RPBE-D3(0) on r2SCAN+rVV10 geometries gives one O2 molecule on free-standing monolayer h-BN with a ten-atom hole (two fused rings) whose 8 rim atoms each carry one H (the relaxed defect's two sides differ, and one is called the upper) (remark: r2SCAN+rVV10 missed its lab check on the few such cases measured; the molecule can also react with the sheet; partly strain, at r2SCAN+rVV10's lattice constant) a sieving barrier relative to the upper-side physisorption well of 0.050 eV.